| compound | system | method | remark | result |
|---|---|---|---|---|
| Cu(111) (clean surface) | reaction Ru(tmm)(CO)3 → Ru(tmm)(CO)2* + CO* (Ru(tmm)(CO)3 = tricarbonyl(trimethylenemethane)ruthenium) at a full inhibitor layer of aniline (bound by aniline → C6H6N* + ½ H2; 5.4 per nm²), in-plane cell area 1.48 nm², pressure of the gas 10 Pa | transition-state theory on optB88-vdW//r2SCAN+rVV10 | not checked against measurements; a higher saddle may lie on the way; a surface atom is drawn up, over an unknown barrier; an unconfirmed saddle; with estimated vibrations | common logarithm of the forward reaction rate coefficient (per second, from the adsorbed state) at 250 °C -6.3; log10(k_−1/s⁻¹) for the reverse step at 250 °C 10.0; log₁₀ of the forward reaction rate per surface site (s⁻¹) at 250 °C, back reaction ignored -16.4 |
| amorphous Al2O3 with 7.2 F per nm² | reaction F* + HfCl4 → Cl* + HfFCl3, 1.11 nm² cell, gas at 10 Pa | transition-state theory on rev-vdW-DF2//r2SCAN+rVV10 | this method missed its lab check on sticking probabilities; a higher saddle may lie on the way; a lower path may exist; includes a rearrangement of the surface; one patch of a glass that a learned potential made; other bonds change too; the saddle may be that of another motion; the slab has a lower form | common logarithm of the forward reaction rate coefficient (per second, from the adsorbed state) at 250 °C 7.5; log₁₀ of the forward reaction rate per surface site (s⁻¹) at 250 °C, back reaction ignored 3.4 |
| bare W(110) | reaction Ru(EtCp)2 → Ru(EtCp)* + EtCp* (Ru(EtCp)2 = bis(ethylcyclopentadienyl)ruthenium) at a full inhibitor layer of aniline (bound by aniline → C6H6N* + ½ H2; 2.7 per nm²), 1.48 nm² cell, gas at 10 Pa | transition-state theory on optB88-vdW//r2SCAN+rVV10 | not checked against measurements; a structure isn't fully relaxed; from a constrained structure, not a true saddle; with estimated vibrations | common logarithm of the forward reaction rate coefficient (per second, from the adsorbed state) at 250 °C -35.3 |
| (110) face of molybdenum with a half monolayer of atomic oxygen adsorbed in threefold hollow positions (2×1 periodicity) | reaction [C6H6N]* + HfCl4 → Cl* + [C6H6N]HfCl3* at a full inhibitor layer of aniline (bound by aniline → C6H6N* + ½ H2; 3.9 per nm²), less one molecule per cell,, in-plane cell area 1.82 nm², pressure of the gas 10 Pa | transition-state theory on optB88-vdW//r2SCAN+rVV10 | not checked against measurements; from a constrained structure, not a true saddle; the top may be a constrained point on the way into the layer; with estimated vibrations | common logarithm of the forward reaction rate coefficient (per second, from the adsorbed state) at 250 °C 4.6 |
| bare NiAl(110) slab | reaction [C4H9S]* + MoCl5 → Cl* + [C4H9S]MoCl4 at a full inhibitor layer of butanethiol (bound by BuSH → C4H9S* + ½ H2; 6.5 per nm²), less one molecule per cell,, in-plane cell area 0.92 nm², pressure of the gas 10 Pa | transition-state theory on optB88-vdW//r2SCAN+rVV10 | not checked against measurements; a lower path may exist; each molecule is taken to wait as the bound ion; from a constrained structure, not a true saddle; the adsorbed precursor is ionized, so this holds only at about one per cell; the reference layer relaxed to a lower form; the top may be a constrained point on the way into the layer; with estimated vibrations | common logarithm of the forward reaction rate coefficient (per second, from the adsorbed state) at 400 °C -2.6 |
| hydroxylated hexagonal La2O3(0001), with 10.0 OH per nm² | reaction Hf(NMe2)4 → Hf(NMe2)3* + NMe2* (Hf(NMe2)4 = tetrakis(dimethylamido)hafnium), 1.20 nm² cell, gas at 10 Pa | transition-state theory on rev-vdW-DF2//r2SCAN+rVV10 | this method missed its lab check on sticking probabilities; a lower path may exist; includes a rearrangement of the surface; the slab has a lower form; the surface has many forms, and lower ones may exist; with estimated vibrations | common logarithm of the forward reaction rate coefficient (per second, from the adsorbed state) at 250 °C 2.7 |
| amorphous HfO2 surface with an OH density of 6.7 nm⁻² | reaction O-[C5H10F3Si]* + Hf(NMe2)4 → O-Hf(NMe2)3* + [C5H10F3Si]NMe2 (Hf(NMe2)4 = tetrakis(dimethylamido)hafnium) at a full inhibitor layer of (dimethylamino)dimethyl(3,3,3-trifluoropropyl)silane (bound by SiMe2(C2H4CF3)(NMe2) + H* → SiC5H10F3* + C2H7N; 1.7 per nm²), in-plane cell area 1.19 nm², pressure of the gas 10 Pa | transition-state theory on optB88-vdW//r2SCAN+rVV10 | not checked against measurements; an unconfirmed saddle; one patch of a glass that a learned potential made; other bonds change too; with estimated vibrations | common logarithm of the forward reaction rate coefficient (per second, from the adsorbed state) at 250 °C -6.5 |
| bare TiN(100) slab | reaction [C4H9S]* + WOCl4 → Cl* + [C4H9S]WOCl3 at a full inhibitor layer of butanethiol (bound by BuSH → C4H9S* + ½ H2; 5.6 per nm²), in-plane cell area 1.78 nm², pressure of the gas 10 Pa | transition-state theory on optB88-vdW//r2SCAN+rVV10 | not checked against measurements; from a constrained structure, not a true saddle; the adsorbed precursor is ionized, so this holds only at about one per cell; the reference layer relaxed to a lower form; the top may be a constrained point on the way into the layer; with estimated vibrations | common logarithm of the forward reaction rate coefficient (per second, from the adsorbed state) at 400 °C -3.3 |
| amorphous SiO2 surface with an OH density of 4.1 nm⁻² | reaction O-[C10H23Si]* + MoO2Cl2 → O-MoOCl2(O[C10H23Si])* at a full inhibitor layer of (dimethylamino)dimethyl(octyl)silane (bound by SiMe2(nOct)(NMe2) + H* → SiC10H23* + C2H7N; 2.8 per nm²), in-plane cell area 1.45 nm², pressure of the gas 10 Pa | transition-state theory on rev-vdW-DF2//r2SCAN+rVV10 | not checked against measurements; an unconfirmed saddle; one patch of a glass that a learned potential made; the slab has a lower form; with estimated vibrations | common logarithm of the forward reaction rate coefficient (per second, from the adsorbed state) at 400 °C -3.9 |
| Ru(0001) (clean surface) | reaction MeSO3H → CH3O3S* + H* (by C-H scission; MeSO3H = methanesulfonic acid), in-plane cell area 1.01 nm², pressure of the gas 10 Pa | transition-state theory on rev-vdW-DF2//r2SCAN+rVV10 | this method missed its lab check on sticking probabilities; a lower, reacted state exists; with estimated vibrations | common logarithm of the forward reaction rate coefficient (per second, from the adsorbed state) at 250 °C 7.7 |
| amorphous MoO3 surface bearing 4.1 OH groups per square nanometer, a model of the native oxide on Mo metal | reaction C6H11* + H2O → C6H12O + H* at a full inhibitor layer of 3-hexyne (bound by hexyne + H* → C6H11*; 2.7 per nm²), in-plane cell area 1.46 nm², pressure of the gas 10 Pa | transition-state theory on rev-vdW-DF2//r2SCAN+rVV10 | r2SCAN+rVV10 missed its lab check on layers' densities and losses; a higher saddle may lie on the way; an unconfirmed saddle; one patch of a glass that a learned potential made; with estimated vibrations | common logarithm of the forward reaction rate coefficient (per second, from the adsorbed state) at 250 °C -4.1 |
| Co(0001) (clean surface) | reaction Ru(tmm)(CO)3 → Ru(tmm)(CO)2* + CO* (Ru(tmm)(CO)3 = tricarbonyl(trimethylenemethane)ruthenium) at a full inhibitor layer of butanal (bound by butanal → C4H7O* + ½ H2; 6.1 per nm²), in-plane cell area 1.47 nm², pressure of the gas 10 Pa | transition-state theory on optB88-vdW//r2SCAN+rVV10 | not checked against measurements; from a constrained structure, not a true saddle; the inhibitors move aside, over an unknown barrier; with estimated vibrations | common logarithm of the forward reaction rate coefficient (per second, from the adsorbed state) at 250 °C -45.9 |
| Si0.5Ge0.5(100), with OH on each dimer's Si and H on its Ge, on alternate sides of the row | reaction O-H* + RuO4 → O-RuO3(OH)*, 1.22 nm² cell, gas at 10 Pa | transition-state theory on rev-vdW-DF2//r2SCAN+rVV10 | this method missed its lab check on sticking probabilities; a lower path may exist; a lower, reacted state exists; an electron probably moves on adsorption; one random arrangement of the alloy; with estimated vibrations | common logarithm of the forward reaction rate coefficient (per second, from the adsorbed state) at 250 °C 8.6 |
| (0001)-oriented wurtzite ZnO with a hydroxyl-terminated surface carrying 5.6 bridged OH groups/nm² | reaction HfCl4 → HfCl3* + Cl* at a full inhibitor layer of butanethiol (bound by BuSH + OH* → C4H9S* + H2O; 5.5 per nm²), less one molecule per cell,, in-plane cell area 1.44 nm², pressure of the gas 10 Pa | transition-state theory on ωB97M-V//r2SCAN+rVV10 | not checked against measurements; from a constrained structure, not a true saddle; the polar slab has an unscreened field; the top may be a constrained point on the way into the layer; the top of the way in, as none of the reaction's own was located; with estimated vibrations | common logarithm of the forward reaction rate coefficient (per second, from the adsorbed state) at 250 °C 2.2 |
| amorphous RuO2 film on Ru(0001) bearing 3.8 OH/nm² (model of the native oxide on Ru) | reaction O-H* + HfCpCl3 → O-Hf(C5H5)Cl2* + HCl (HfCpCl3 = trichloro(cyclopentadienyl)hafnium), in-plane cell area 1.57 nm², pressure of the gas 10 Pa | transition-state theory on optB88-vdW//r2SCAN+rVV10 | r2SCAN+rVV10 missed its lab check on sticking probabilities; a higher saddle may lie on the way; a structure isn't fully relaxed; includes a change of the surface's moments; its electronic state is in doubt; one patch of a glass that a learned potential made; other bonds change too; with estimated vibrations | common logarithm of the forward reaction rate coefficient (per second, from the adsorbed state) at 250 °C 0.6 |
| clean (001) surface of C54-TiSi2 | reaction [C2H5O]* + Hf(NMe2)4 → NMe2* + [C2H5O]Hf(NMe2)3 (Hf(NMe2)4 = tetrakis(dimethylamido)hafnium) at a full inhibitor layer of ethanol (bound by EtOH → C2H5O* + H*; 5.1 per nm²), less one molecule per cell,, in-plane cell area 1.57 nm², pressure of the gas 10 Pa | transition-state theory on rev-vdW-DF2//r2SCAN+rVV10 | not checked against measurements; a lower path may exist; from a constrained structure, not a true saddle; the slab has a lower form; with estimated vibrations | common logarithm of the forward reaction rate coefficient (per second, from the adsorbed state) at 250 °C -9.9 |
| AlN(0001) with every outermost Al atom capped by NH2 or NH3 in a 3:1 ratio, after MoOCl4 reacts at N-H* to give N-MoOCl3* and HCl | reaction MoOCl3* + H2 → MoHOCl2* + HCl, in-plane cell area 1.00 nm², pressure of the gas 10 Pa | transition-state theory on optB88-vdW//r2SCAN+rVV10 | not checked against measurements; the polar slab has an unscreened field; the precursor's own reaction is doubtful | common logarithm of the forward reaction rate coefficient (per second, from the adsorbed state) at 250 °C 1.7; log10(k_−1/s⁻¹) for the reverse step at 250 °C 9.2; Arrhenius desorption energy E_des of the gaseous product, T = 250 °C 0.42 eV; log10(k_des/s⁻¹) of the gaseous product at 250 °C 11.1; log10 of the reactive sticking coefficient at 250 °C -10.6 |
| NH2/NH-terminated amorphous Si3N4 (4.3 NH2/nm², 4.3 NH/nm²) | reaction Mo(CO)6 → MoC6O6(NH2)* (in which the surface's Si-N bond parts, with what it took from the surface in brackets) at a full inhibitor layer of octylphosphonic acid (bound by OctPO3H2 + NH2* → PC8H18O3* + NH3; 4.3 per nm²), less one molecule per cell,, in-plane cell area 1.16 nm², pressure of the gas 10 Pa | transition-state theory on rev-vdW-DF2//r2SCAN+rVV10 | not checked against measurements; from a constrained structure, not a true saddle; its edge-sharing tetrahedra may be unusually reactive; one patch of a glass that a learned potential made; the reference layer relaxed to a lower form; the slab has a lower form; with estimated vibrations | common logarithm of the forward reaction rate coefficient (per second, from the adsorbed state) at 250 °C -30.4 |
| Si(110) surface with each topmost Si atom capped by one hydrogen atom | reaction MoOCl4 → MoOCl3* + Cl* (opening one of the surface's Si-Si bonds), in-plane cell area 1.25 nm², pressure of the gas 10 Pa | transition-state theory on rev-vdW-DF2//r2SCAN+rVV10 | this method missed its lab check on sticking probabilities; a higher saddle may lie on the way; a spin crossing wasn't calculated; an approximate top, which may be no true saddle; an electron probably moves on adsorption; its electronic state is in doubt | common logarithm of the forward reaction rate coefficient (per second, from the adsorbed state) at 250 °C -3.5 |
| bare cubic TaN(100), distorted | reaction Ru(chd)(CO)3 → Ru(chd)(CO)2* + CO* (Ru(chd)(CO)3 = tricarbonyl(1,3-cyclohexadiene)ruthenium), 1.54 nm² cell, gas at 10 Pa | transition-state theory on rev-vdW-DF2//r2SCAN+rVV10 | this method missed its lab check on sticking probabilities; a structure isn't fully relaxed; its electronic state is in doubt; the ideal slab's distortion is peculiar to this cell; the saddle may be that of another motion | common logarithm of the forward reaction rate coefficient (per second, from the adsorbed state) at 250 °C 6.8 |
| amorphous Ta2O5 surface with an OH density of 4.7 nm⁻² | reaction Ru(tmm)(CO)3 → Ru(tmm)(CO)2* + CO (Ru(tmm)(CO)3 = tricarbonyl(trimethylenemethane)ruthenium) at a full inhibitor layer of butylphosphonic acid (bound by BuPO3H2 + OH* → PC4H10O3* + H2O; 4.7 per nm²), in-plane cell area 1.27 nm², pressure of the gas 10 Pa | transition-state theory on HSE06-D3(BJ)//r2SCAN+rVV10 | not checked against measurements; a structure isn't fully relaxed; from a constrained structure, not a true saddle; one patch of a glass that a learned potential made; other bonds change too; the inhibitors move aside, over an unknown barrier; the slab has a lower form; with estimated vibrations | common logarithm of the forward reaction rate coefficient (per second, from the adsorbed state) at 250 °C -87.1 |